(RPA+rSE)@PBEsol//r²SCAN+rVV10 predicts that the reaction NH2(surface) + HBr(g) → Br(surface) + NH3(g) on AlN(10-10) passivated by one NH2 on each outermost Al and one H on each outermost N, after replacing 1.1 NH2 per nm² by Br (in-plane supercell area: 0.93 nm2) (remark: not checked against measurements) has a mean reaction energy (from zero up to this coverage) of -0.95 eV.
harmonic transition-state theory on rev-vdW-DF2 predicts that decomposition of adsorbed HCOOH to adsorbed HCO and adsorbed OH on Mo(110) with 10.7 preadsorbed O atoms per nm² (periodic surface cell of 1.12 square nanometres) (remark: this method missed its lab check on clean surfaces' barriers; the layer has a lower arrangement that the search missed; the barrier may be far too high, as the path may not begin at the reactant's lowest pose; counts from the reactant's rearranged layer; the top may be too high, as its layer is in a higher form than the reactant's; any barrier to entering the layer is left out) has a log10 of the reaction probability per collision from the gas (300 °C, if the layer doesn't block it) of -0.1.
HSE06 predicts that the point defect Fe_i in YAG (YAG) (Ia-3d, no. 230) (remark: a lower state may be missing; less sure for a partly filled d or f shell; a charge may not be stable; the carriers may be the host's own; the host's gap may be too narrow; this method missed its lab check) has a transition level above valence band (+4/+3) of 0.01 eV and a transition level below conduction band (+4/+3) of 6.27 eV.
HSE06 gives the V_O-Ti_Hf associate in monoclinic hafnium oxide (3-fold Hf-coordinated O site, mean distance 2.08 Å, total magnetic moment 1 μB for q = +1 and 2 μB for q = 0) (remark: the host also self-traps holes; such energies were too low in their lab check) a vertical emission energy if radiative (hole capture at charge 0) of 3.13 eV and a vertical photoionization energy (hole release from charge +1) of 5.23 eV.
LDA predicts that wurtzite AlN with Y on 8.33% of the cation sites ((0001) film at +1% biaxial strain, one quasi-random Al44Y4N48 cell, uniform polarization reversal through the layered hexagonal structure) has a spontaneous polarization (half the charge switched along c) of 122.2 μC/cm².
HSE06 on r²SCAN geometries gives an O atom (bonded to 1 Ga and 2 Zn at 1.84 to 1.96 Å) in a-In–Ga–Zn–O with cation ratio In:Ga:Zn = 1:2:1 (quenched sample no. 8, free of defects) (remark: such values missed their lab check; a learned potential made the glass) a quadrupole coupling C_Q of ¹⁷O of 4.87 MHz.
optB88-vdW//rev-vdW-DF2 gives CH3N(CH3)CH2CHCH2* on NiSi(010) (Ni/Si termination, cell with b < a < c) (remark: the same calculation in rev-vdW-DF2 missed its lab check on binding energies) a harmonic free energy of adsorption at 10 Pa (200 °C) of -1.24 eV, a harmonic free energy of adsorption at 10 Pa (300 °C) of -0.92 eV and a harmonic free energy of adsorption at 10 Pa (400 °C) of -0.59 eV.
HSE06-D3(BJ)//r²SCAN+rVV10 gives the reaction BCl* → B* + Cl* (decomposition of an adsorbed fragment; the group's Cl moves to a surface Ge atom that is bonded to its site) bridging neighbouring atoms of two dimers in one row (Si and Si) on otherwise clean Si0.5Ge0.5(001)-(2×1) coherently strained to Si (−2.0% strain) (2.36 nm² simulation cell) (remark: r2SCAN+rVV10 missed its lab check on barriers; a state with two lone dangling bonds may have a lower, spin-polarized form; one random arrangement of the alloy; the reference surface relaxed to a lower form) an activation barrier of 1.51 eV and a reverse barrier of 0.94 eV.